First-principles data

HSE06 predicts that Cd5ZnS2Se4 (space group Cm, #8) has a theoretical largest gap near EF of 1.772 eV and a theoretical energy gap between occupied and unoccupied states of 1.772 eV. LDA gives the (001) surface plane of lithium oxide (Li2O) (space group P42/mnm, #136) (12.2 Å thick film) (remark: doubtful: it includes the strain energy of another functional's geometry) a surface energy per unit area of 1.3 J m⁻². LDA gives a two-dimensional crystal of ordered GaSe0.75S0.25 (space group C2/m, #12) (1 monolayer) a mh* (harmonic average over directions) of 2.900 m0. SevenNet-l3i5 (machine-learned potential) gives PdNiCu2(10-10) surface (space group R-3m, #166) (4.5 Å thick film) a surface energy per unit area of 1.6 J m⁻². r²SCAN predicts that a slab cut parallel to the (110) plane of GdAl (~8 Å thick) has a magnetization M of 4.0 μB per atom. PET-OMat-S (machine-learned potential) gives a Ca_Mg center in rocksalt magnesium selenide (space group Fm-3m, #225) (1 in every 27 substituted) an energy of substitution of -1.3 eV. r²SCAN predicts that ordered In0.4Ga0.6As0.8Sb0.2 (space group Cm, #8) has a lattice parameter a of 7.273 Å, a lattice parameter b of 21.00 Å and a c-axis lattice parameter of 4.196 Å. N12 predicts that a Mn_Cd center in stannite-type Cu2CdSnTe4 (1 in every 4 substituted) (remark: doubtful: it includes the strain energy of another functional's geometry) has an energy of substitution of 1.2 eV. r2SCAN+rVV10 gives a Cu_Co center in Ac2CoSnO6 (space group C2/m, #12) (1 in every 4 substituted) (remark: not the ground state) a total spin moment ms of the cell of 10 μ_B and a maximum spin magnetic moment on a single atom of 2.630 μ_B. LDA predicts that a neutral V_Mg center in Mg2Sc6C (space group Fm-3m, #225) (36-atom supercell) (remark: doubtful: the average over energy may be far from the value at the Fermi level itself, and can even change the other way) has a density of states N(E) averaged over approximately EF ± 0.4 eV of 1.245 states/eV per atom. r²SCAN predicts that a slab cut parallel to the (001) plane of PbF3 (roughly 9 Å in thickness, outermost F sites occupied by Br) has an electron affinity χ of 5.1 eV. SCAN0 predicts that InGaAl2P4 (space group Pmm2) has a theoretical largest gap near EF of 3.027 eV and a theoretical energy gap between occupied and unoccupied states of 3.027 eV. r²SCAN predicts that a neutral H_i center in Zr5TaSi4 (space group P4/m, #83) (30-atom supercell) has a largest host-atom relaxation distance of 0.039 Å. LDA (VWN) gives Ba2Y2AgAuTe6 (space group Amm2) a theoretical band gap of 0.6 eV. r²SCAN gives VAl12(001) surface (space group Im-3, #204) (11.3 Å thick film) (remark: doubtful: the cells may be in different spin or electronic states, so their differences needn't come from the stated change) a work function φ of 4.1 eV. LAK predicts that Cd2As2O7 (space group P-1) (remark: doubtful: it includes the strain energy of another functional's geometry) has a formation energy per atom of -1.6 eV atom⁻¹. HSE12s predicts that ordered CsPbI2.25Br0.75 (space group Pm, #6) has a theoretical band gap of 3.2 eV. r²SCAN predicts that ZrCu2Si2 (space group I4/mmm) has an atomic volume of 14 Å3/atom. HSE06 predicts that ScPdCu(100) surface (space group Cmcm, #63) (4.2 Å thick film) (remark: doubtful: it includes the strain energy of another functional's geometry) has a surface energy per unit area of 1.4 J m⁻². r2SCAN+SOC gives ScCuIn (space group P63/mmc, #194) a density of states N(E) averaged over approximately EF ± 0.4 eV of 0.650 states/eV per atom. r2SCAN+rVV10 predicts that TaW4Ir5(110) surface (space group P4/mmm, #123) (3.9 Å thick film) has a surface energy per unit area of 3.7 J m⁻². r²SCAN predicts that In2GaAsSb2(100) surface (space group I-4m2, #119) (4.4 Å thick film) has an electron affinity χ of 3.9 eV. r²SCAN predicts that Hf4GaC2Te (space group Amm2, #38) has a density of states N(E) averaged over approximately EF ± 0.4 eV of 0.256 states/eV per atom. LDA predicts that Sr2TaNbN2O4 (space group I4) has an atomic volume of 13 Å3/atom.